First-principles data

At the r2SCAN level, MgAu5 [P-62m] (remark: without LO-TO splitting) shows a highest phonon wavenumber at q = 0 (without LO–TO splitting) of 210 cm^-1.
According to PBEsol+DMFT, rhombohedral La$_2$Co$_3$Ni [R$\bar{3}$m] has a largest long-lived d-shell local moment in the paramagnetic state of 0.419 Bohr magnetons, a max. instantaneous d moment of 1.501 Bohr magnetons and a m*/m$_{band}$ of 1.706.
At the LDA level, orthorhombic CuAsS$_2$ [Pnma] (remark: doubtful: the gap is so narrow that the bands may be crossed or inverted) shows a computed lowest direct band-gap energy E$_{dir}$ of 0.203 eV.
At the r2SCAN level, TaCoSi [F-43m] shows a volume per atom of 15 Å³/atom.
At the mTASK level, monoclinic Mg$_2$TaN$_3$ [C2/c] shows a computed VBM–CBM gap of 2.5 eV.
At the N12 level, monoclinic In$_2$TaNbO$_8$ [P2] (remark: doubtful) shows an orientationally averaged effective hole mass (harmonic average) of 2.148 m_0.
According to PET-MAD-S 1.6 (machine-learned potential), cubic MgTiAuAg [F$\bar{4}$3m] (remark: without LO-TO splitting) has a highest phonon wavenumber at q = 0 (without LO–TO splitting) of 254 cm^-1.
At the r2SCAN level, triclinic IrGeTe$_4$ [P$\bar{1}$] shows a volume per atom of 27 Å³/atom.
At the optB88-vdW level, monoclinic SnPtS$_2$Se$_2$ [C2/m] (remark: doubtful: it includes the strain energy of another functional's geometry) shows a formation energy per atom of -0.4 eV per atom.
At the PBEsol level, rhombohedral InGa$_2$AlSb$_4$ [R3m] shows an elastic stiffness c44 of 23.93 GPa, a Poisson's ratio (Voigt–Reuss–Hill average) of 0.271, a Vickers hardness H$_V$ from an empirical formula of 4.005 GPa, an isotropic aggregate V$_P$ of 3.997 km/s, a polycrystalline shear wave velocity of 2.240 km/s and a Debye temperature from elastic constants of 238.4 K.
At the HSE06 level, zinc-blende gallium antimonide (ε$_{biax}$ = +3% in the (110) plane) shows a volume per atom of 30 Å³/atom.
According to HISS, rhombohedral Hg$_2$Pb$_5$S$_4$Se$_3$ [R3m] has a volume per atom of 26 Å³/atom.
At the r²SCAN+rVV10 level, hexagonal Mo$_3$As$_2$P [P$\bar{6}$2c] shows an electronic density of states near the Fermi level (within about 0.4 eV) of 0.418 states/eV per atom and a ΔE$_{mix}$ vs. P$\bar{6}$m2 MoP and P$\bar{6}$m2 MoAs of 20.20 meV atom⁻¹.
At the PBEsol level, ScZr4Zn [Cmmm] (on the lattice of ScZr4Mg) shows an electronic density of states near the Fermi level (within about 0.2 eV) of 1.193 states/eV per atom.
According to PET-OMAD-S (machine-learned potential), trigonal MgCdSSe [P3m1] (pressure: 6 GPa) has a volume per atom of 23 Å³/atom.
According to r2SCAN, tetragonal TiNbO$_4$ [I$\bar{4}$m2] has an electronic density of states near the Fermi level (within about 0.2 eV) of 0.414 states/eV per atom, a spin polarization near the Fermi level of 75.54 % and a highest spin magnetic moment among all atomic sites of 0.436 Bohr magnetons.
At the r²SCAN+D3(BJ) level, orthorhombic selenium [Cmcm] shows a highest Γ-point phonon frequency of the simulation cell of 396.2 cm^-1.
At the r2SCAN level, YScGe2O7 [C2] shows a wavenumber of the lowest-lying optical phonon at the Brillouin zone centre (negative if imaginary) of 91.51 cm^-1.
At the HSE06 level, orthorhombic B$_2$NP [Pmc2$_1$] shows a computed VBM–CBM gap of 2.0 eV.
According to r2SCAN, tetragonal TiIrCu$_2$ [P4/nmm] has a formation energy per atom of -0.3 eV per atom.
At the LDA level, monoclinic Si$_5$C$_4$Ge [Cm] shows an electronic density of states near the Fermi level (within about 0.2 eV) of 0.096 states/eV per atom.
At the evGW0@r²SCAN level, monoclinic Ga$_2$PSb [Cm] shows a computed lowest direct band-gap energy E$_{dir}$ of 1.308 eV.
At the HISS level, orthorhombic Ti$_3$In [Fmmm] shows a computed VBM–CBM gap of 0.0 eV.
According to HSE06, cubic aluminum niobate [F$\bar{4}$3m] has a computed lowest direct band-gap energy E$_{dir}$ of 6.622 eV.